crystal, case, method, remark, result
"Si(111), with one Cl on each top Si atom, then modified (Cl replaced by F: 2.6 per nm²)", "recoil ejection of F from the surface, kick along the outward normal to the F atom, which has 1 F-Si bond to the surface and lies 0.45 Å below the highest atom, 1.15 nm² cell at 0 K", r2SCAN+rVV10 on r2SCAN geometries, the same calculation in r2SCAN missed its lab check on differences between elements' cohesive energies, ΔE for removal of neutral F to infinity (all atoms frozen) 5.79 eV
"m-HfO₂(1̄11) (bare, then O exchanged for 2 F, 0.8/nm²)", "recoil ejection of HfF2 from the surface, outward normal recoil on the HfF₂ moiety as a whole, bridging ligands shared with neighbours included, surface coordination 5 Hf-O/3 F-Hf, Hf 1.23 Å down from the highest atom, 1.31 nm² surface cell, 0 K", r2SCAN+rVV10 on r2SCAN geometries, not checked against measurements, energy cost of removing a neutral HfF₂ group with both fragment and surface held rigid 22.13 eV
Cl-modified Mo(110) (4.8 Cl nm⁻² added to the bare surface), "recoil ejection of Mo from the surface, out-of-plane outward kick to Mo, surface bonds 10 Mo-Mo and 2 Mo-Cl, 1.82 Å below the highest atom, 0.84 nm² cell, T 0 K", r2SCAN+rVV10 on r2SCAN geometries, the same calculation in r2SCAN missed its lab check on differences between elements' cohesive energies, ΔE for removal of neutral Mo to infinity (all atoms frozen) 7.35 eV
"reconstructed a-SiO₂ surface with free OH groups, further modified with 5.5 HF per nm²", "recoil ejection of HF from the surface, centre-of-mass kick of HF away from the surface along its normal, not covalently bonded, F lying 2.78 Å below the highest atom, 1.45 nm² cell, 0 K", DFT-r2SCAN, not checked against measurements; a learned potential made the glass, energy cost of removing a neutral HF group with both fragment and surface held rigid 0.75 eV
Br-modified Al(111) (3.6 Br nm⁻² added to the bare surface), "recoil ejection of AlBr from the surface, outward momentum normal to the surface imparted to the entire AlBr moiety, attached via 6 Al–Al bonds with its Al lying 2.35 Å beneath the topmost atom, 0.83 nm² simulation cell, 0 K", DFT-r2SCAN, this method missed its lab check on differences between elements' cohesive energies, energy cost of removing a neutral AlBr group with both fragment and surface held rigid 2.43 eV